compound, system, theory, remark, core-level Ta 4f7/2 binding-energy shift relative to Ta bonded to 5 N in gaseous Ta(NMe2)5 [eV], final-state (screening) part of the Ta 4f7/2 shift (relative to Ta bonded to 5 N in gaseous Ta(NMe2)5) [eV]
"HfO2(-111) (monoclinic, clean surface)", "Ta atom (in C8H24N4Ta; bonded to 4 N, and to 2 O of the surface) of the adsorbed product of the step Ta(NMe2)5 → Ta(NMe2)4* + NMe2*, coverage 0.76 per nm²", r²SCAN ΔSCF on r²SCAN+rVV10 geometries, "not checked against measurements; the product may have lower forms; less sure, as electrons probably drifted into a level that the hole pulls down; less sure for a transition metal in a compound", 1.40, -0.91